First-principles data

PBEsol on HSE06 geometries gives a defect pair of a F substitutional on O and a Fe substitutional on Ga (F_O–Fe_Ga) in beta-Ga2O3 (space group C2/m) (charge 0, spin 2, on the O site with 3 Ga at a mean 1.91 Å and the Ga site with 6 O at a mean 2.00 Å, about C1 symmetry, nucleus: Ga with 4 O at 1.82 to 1.87 Å, 3.3 Å from the atom with the most spin) (remark: the isotropic part lacks core polarization) a Fermi contact term for ⁶⁹Ga of 9.69 MHz and an anisotropic part (A∥ − a_iso)/2 of the ⁶⁹Ga hyperfine interaction of 0.72 MHz. HSE predicts that a defect pair of a Be substitutional on Ga and a Mg substitutional on Ga (Be_Ga–Mg_Ga) in wurtzite GaN (space group P6_3mc) (charge -1, spin 1/2, about C1 symmetry, nucleus: Ga with 4 N at 1.93 to 1.97 Å, 1.97 Å from the atom with the most spin) (remark: the isotropic part lacks core polarization) has a Fermi contact term for ⁶⁹Ga of -97.0 MHz and an anisotropic part (A∥ − a_iso)/2 of the ⁶⁹Ga hyperfine interaction of 2.17 MHz. HSE predicts that a defect pair of a Si substitutional on Ga and the P vacancy (Si_Ga–V_P) in 3C-GaP (charge +1, spin 1/2, about Cs symmetry, nucleus: Ga with 4 P at 2.35 to 2.39 Å, 3.9 Å from the atom with the most spin) (remark: this charge is never the stable one; the isotropic part lacks core polarization) has a Fermi contact term for ⁶⁹Ga of 64.0 MHz and an anisotropic part (A∥ − a_iso)/2 of the ⁶⁹Ga hyperfine interaction of 6.25 MHz. r2SCAN on HSE06 geometries predicts that an Ir substitutional on Ga (Ir_Ga) in ZB GaAs (charge +1, spin 1/2, about C3v symmetry, nucleus: Ga with 4 As at 2.45 to 2.46 Å, 8.07 Å from the atom with the most spin, mean of 3 alike) (remark: sensitive to the k-mesh; rough, as it's sensitive to the k-mesh; the isotropic part lacks core polarization; in a test radical the isotropic part was over 25% off the all-electron value) has a Fermi contact term for ⁶⁹Ga of 28.4 MHz and an anisotropic part (A∥ − a_iso)/2 of the ⁶⁹Ga hyperfine interaction of 1.16 MHz.